* interstitial H in amorphous In-Ga-Sn oxide (In:Ga:Sn = 1:1:1), 11 sampled sites that can trap electrons, Fermi level at the conduction band minimum: HSE06 (relaxed in HSE06) (remark: a learned potential made the glass; not checked against measurements) share of sites most stable in charge state +1 100 %
* hydrogen interstitial (H_i) in amorphous Sn-Zn oxide with Sn:Zn = 1:2, sample of 18 electron-trapping sites, Fermi energy at the conduction band edge: DD-PBE0 (remark: a learned potential made the glass; not checked against measurements) share of sites most stable in charge state +1 83 %, share of sites most stable in charge state -1 17 %
* H at V_O in a-InGaSnZnO (In:Ga:Sn:Zn = 2:1:1:2 at.), sample of 12 electron-trapping sites, Fermi energy at the conduction band edge: HSE06 (relaxed in HSE06) (remark: a learned potential made the glass; not checked against measurements) share of sites most stable in charge state +1 100 %